CsCdIn2As3 (P42/mmc) by r2SCAN => volumetric mass density 5.33 g/cc, formation energy with respect to competing phases -6 meV/atom, E<sub>coh</sub> per atom 2.63 eV/atom, density of states at the Fermi level 0.00 per eV per atom
Hf<sub>2</sub>Ti<sub>4</sub>HgC<sub>4</sub>Cl<sub>3</sub> (P-3m1) by PBEsol => volumetric mass density 6.89 g/cc, formation energy with respect to competing phases 28 meV/atom, density of states at the Fermi level 0.25 per eV per atom
Zr<sub>5</sub>Mo<sub>2</sub>Si<sub>2</sub>C<sub>6</sub> (P6<sub>3</sub>/mmc) by r2SCAN => volumetric mass density 6.39 g/cc, E<sub>coh</sub> per atom 6.98 eV/atom, density of states at the Fermi level 0.258 per eV per atom
MgPt<sub>2</sub> (P-3m1) by r2SCAN+rVV10 => volumetric mass density 15.08 g/cc, E<sub>coh</sub> per atom 5.19 eV/atom, density of states at the Fermi level 0.397 per eV per atom
FeGa<sub>2</sub>O<sub>4</sub> (I4<sub>1</sub>/amd) by r2SCAN+U => volumetric mass density 5.82 g/cc, formation energy with respect to competing phases -25 meV/atom
CdAlSbSe (R3m) by r2SCAN+rVV10 => volumetric mass density 4.93 g/cc, formation energy with respect to competing phases -15 meV/atom, E<sub>coh</sub> per atom 3.16 eV/atom
InGeTe (R-3m) by r2SCAN+rVV10 => volumetric mass density 5.61 g/cc, formation energy with respect to competing phases 38 meV/atom, E<sub>coh</sub> per atom 3.32 eV/atom, density of states at the Fermi level 0.01 per eV per atom
scheelite-type ScVO<sub>4</sub> (I4<sub>1</sub>/a) by r2SCAN => volumetric mass density 4.25 g/cc, formation energy with respect to competing phases 24 meV/atom, E<sub>coh</sub> per atom 6.44 eV/atom [experimental value: ScVO4 (I41/amd): density 3600 kg/m³]
KFe<sub>12</sub>As<sub>6</sub> (P-31m) by r2SCAN => volumetric mass density 6.59 g/cc, formation energy with respect to competing phases 39 meV/atom, E<sub>coh</sub> per atom 4.01 eV/atom, density of states at the Fermi level 0.49 per eV per atom
Cs<sub>2</sub>ZnTe<sub>2</sub> (P-4m2) by r2SCAN+rVV10 => volumetric mass density 5.11 g/cc, formation energy with respect to competing phases 168 meV/atom, E<sub>coh</sub> per atom 2.56 eV/atom
CsLuO2 (P63/mmc) by r2SCAN => volumetric mass density 7.99 g/cc, formation energy with respect to competing phases 5 meV/atom, E<sub>coh</sub> per atom 5.54 eV/atom [experimental value: CsLuO2 (phase not stated): density 7.8 g/cm³]
Cu<sub>2</sub>HgZn<sub>5</sub>Al<sub>2</sub>Te<sub>10</sub> (C2) by r2SCAN+rVV10 => volumetric mass density 5.81 g/cc, formation energy with respect to competing phases 3 meV/atom, E<sub>coh</sub> per atom 2.92 eV/atom